Computed values

compound	symmetry	system	theory	remark	result
CaAgP	P-62m	interstitial Ag, in the growth that favours it most	r²SCAN with HSE06 band edges	-	E_form at the VBM (q = +1) 3.29 eV; E_form at the VBM (q = 0) 3.44 eV
InCuGeSe4	I-4, tetragonal	Se vacancy (V_Se)	DFT-HSE06	-	transition level ε(2+/0) measured from the VBM 0.13 eV; transition level ε(2+/0) measured down from the CBM 1.61 eV; transition level ε(0/-) measured from the VBM 1.54 eV; transition level ε(0/-) measured down from the CBM 0.19 eV; transition level ε(-/2-) measured from the VBM 1.62 eV; transition level ε(-/2-) measured down from the CBM 0.12 eV
intermetallic Sr4Ir	Cmce, orthorhombic	-	r²SCAN+rVV10	-	total magnetic moment per atom 0.03 μB/atom
pyrite-type PbO2	-	-	DFT-r2SCAN	-	minimum Pb–O interatomic distance 2.19 Å
Cu3PS4	Pmn21, orthorhombic	Cl-on-S substitution (Cl_S), 4b position, fractional coordinates 0.24, 0.67, 0.62, optimal growth conditions for forming the defect	r²SCAN with HSE06 band edges	further charges may be stable	E_form at the VBM (q = -1) 2.21 eV
barium calcium sulfide Ba4CaS5	R-3m, rhombohedral	(10-17) facet, terminated by a half-occupied layer of Ca over S, from the bulk band edges	r²SCAN+rVV10	-	ionisation energy 4.44 eV
diamond cubic Si	Fd-3m	B on Si's site next to Bi on Si's site	DFT-r2SCAN	-	binding energy E_b for B_Si⁻ + Bi_Si⁺ -> (B_Si-Bi_Si)⁰ (energy cost of separating the pair) 0.60 eV
yttrium hafnium nitride Y3HfN4	Cmmm, orthorhombic	(110) facet, terminated by a half-occupied layer of Y over 2 N	DFT-r2SCAN	-	specific surface energy 2.25 J m⁻²
gallium aluminum phosphide Ga7AlP8	F-43m, cubic	P-on-Ga antisite defect (P_Ga), site at 0 0 0, multiplicity 4, Wyckoff letter a	r²SCAN with HSE06 band edges	-	transition level ε(2+/+) measured from the VBM 0.95 eV; transition level ε(2+/+) measured down from the CBM 1.32 eV; transition level ε(+/0) measured from the VBM 1.30 eV; transition level ε(+/0) measured down from the CBM 0.97 eV; transition level ε(0/-) measured from the VBM 1.95 eV; transition level ε(0/-) measured down from the CBM 0.32 eV
wurtzite GaN	P63mc	In on Ga's site next to interstitial Ga	DFT-HSE06	-	magnetic moment (q = +3) 0 Bohr magnetons; magnetic moment (q = +1) 0 Bohr magnetons
BeAg2SiS4(110) slab	I-4, tetragonal	terminated by a half-occupied layer of AgBe over S	DFT-r2SCAN	-	specific surface energy 0.68 J m⁻²
Cd5SeS4(11-20) slab	R3m, rhombohedral	terminated by Cd5SeS4 over Cd5SeS4, from the bulk band edges	r²SCAN+rVV10	-	electron affinity χ 4.86 eV